Computed values

r²SCAN+D3(BJ) run on BiBa2Sb3Se8 (space group Cm) finished: mean electron effective mass = 0.22 electron masses
HSE06 run on PbPdZr (space group F-43m), lattice fixed to that of TiPdPb finished: computed smallest direct gap = 1.437 eV, shear modulus (Hill average) = 67.63 GPa, Young's modulus (Hill average) = 179.9 GPa, elastic constant C11 = 256.0 GPa, elastic constant C12 = 136.9 GPa, elastic constant C44 = 73.62 GPa
PBEsol run on AlCr2ScO6 (space group R3), -0.8% [0001] uniaxial strain finished: net magnetic moment = 0.60 μB per atom
RS-DDH run on Na2CsAsSe4 (space group I-42m) finished: computed smallest direct gap = 2.711 eV
PET-OMat-S (machine-learned potential) run on CuNiLa2 (space group Amm2), shear strain of +4.5% between the [100] and [001] directions finished: energy relative to the unstrained cell = 2.598 meV/atom, shear stress = 0.786 GPa
r2SCAN run on Fe6GaTl (space group P4/mmm), +1.5% biaxial strain in the (001) plane finished: volume = 13.3 Å³ per atom
LDA run on C10Br8N2 (space group P21/c), P = 1 GPa finished: volume = 17.9 Å³ per atom
r2SCAN run on SnBa2O2S2 (space group P21/m) finished: mean distance from the Sn site to its 2 nearest neighbours = 1.992 Å
HSE06 run on Pb2W2S5Se3 (space group P3m1), lattice fixed to that of W2Sn2S5Se3 (remark: doubtful: a control may not isolate what it is meant to, or may not be quite as described) finished: density of states within about 0.4 eV of the Fermi level = 0.363 states/eV per atom
PBEsol run on PdPtRu6 (space group Fm-3m) finished: density of states within about 0.2 eV of the Fermi level = 1.065 states/eV per atom
HSE06 run on Pt6CoCr (space group P4mm), under biaxial strain of -2% in the (001) plane finished: density of states within about 0.4 eV of the Fermi level = 0.601 states/eV per atom, largest spin moment on one atom = 3.513 μB
r2SCAN run on GaNi2Co (space group P4/mmm), under biaxial strain of -2% in the (001) plane finished: lattice constant a = 3.537 Å, lattice constant c = 3.564 Å, density = 9.163 g/cm³, mean distance to the nearest neighbour = 2.501 Å, shortest distance from Co to its first shell of neighbours = 2.501 Å, longest distance from Co to its first shell of neighbours = 2.511 Å
r²SCAN+D3(BJ) run on C16H15 (space group P-1) finished: volume = 8.6 Å³ per atom
MACE-MPA-0 (machine-learned potential) run on Ru5Pt2Si2Ge2 (space group P3m1), at 15 GPa finished: volume = 13.9 Å³ per atom
MVS run on Fe2YGe2 (space group I4/mmm), (001) in-plane biaxial strain of +2.25%, no out-of-plane cell relaxation finished: density of states within about 0.2 eV of the Fermi level = 0.758 states/eV per atom, spin polarisation near the Fermi level = -59.72 %, largest spin moment on one atom = 2.633 μB
r2SCAN run on Pt6MnCr (space group P4/mmm) finished: density of states within about 0.2 eV of the Fermi level = 1.086 states/eV per atom, spin polarisation near the Fermi level = 42.29 %, largest spin moment on one atom = 4.078 μB